Simulation summary

Calculations on Cu substituting for Co in CoSn2 (space group I4/mcm) (1 in 8) with r2SCAN meta-GGA yield a substitution energy of 0.2 eV. Calculations on P substituting for Te in Nb5Te4 (space group I4/m) (1 in 12) with r2SCAN meta-GGA yield a substitution energy of -1.0 eV. With MS0, we obtain for N substituting for P in In5P2As3 (space group C2) (1 in 6) (remark: doubtful: it includes the strain energy of another functional's geometry) a substitution energy of 1.4 eV. Calculations on a Te-on-Se substitution (Te_{Se}) in Ag2HgSnS2Se2 (space group C2, #5) (1/8 substitution) with DFT-LDA (remark: doubtful: it includes the strain energy of another functional's geometry) yield a substitution energy of 0.3 eV. Calculations on a Sb-on-Se substitution (Sb_{Se}) in Zn2SeTe (space group P-4m2, #115) (1/8 substitution) with MACE-MPA-0+D3(BJ) (machine-learned potential) yield a substitution energy of 1.8 eV. Calculations on Rh substituting for Co (6-fold site) in Sc3Co2In4 (space group P-6) (1 in 6) with MACE-MPA-0 (machine-learned potential) yield a substitution energy of -1.2 eV. Calculations on a Bi-on-Ti substitution (Bi_{Ti}) (site 1 of 2) in γ-Ti3O5 (space group C2/c, #15) (1/12 substitution) with PET-OMAD-S (machine-learned potential) yield a substitution energy of 5.4 eV. Calculations on a Sn-on-Ta substitution (Sn_{Ta}) in tantalum molybdenum nitride (TaMoN) (space group P4/nmm, #129) (1/8 substitution) with HSE06 hybrid DFT yield a substitution energy of 4.9 eV. Calculations on a Hf-on-Nb substitution (Hf_{Nb}) in lanthanum niobium oxide (La3NbO7) (space group C2221, #20) (1/4 substitution) with r2SCAN+D3(BJ) yield a substitution energy of 0.4 eV. Calculations on a Pd-on-Cu substitution (Pd_{Cu}) (site 3 of 3) in strontium copper aluminum germanide (Sr2Cu4AlGe3) (space group C222, #21) (1/12 substitution) with SOGGA (remark: doubtful: it includes the strain energy of another functional's geometry) yield a substitution energy of -1.0 eV. Calculations on Ag substituting for Pd in Ti2Pd2Ni2InAl (space group P-4m2) (1 in 8) with HSE06 hybrid DFT (remark: doubtful: it includes the strain energy of another functional's geometry) yield a substitution energy of 1.8 eV. With PET-OMAD-S (machine-learned potential), we obtain for Se substituting for Sb in In2Al2As3Sb (space group P3m1) (1 in 4) a substitution energy of -0.9 eV.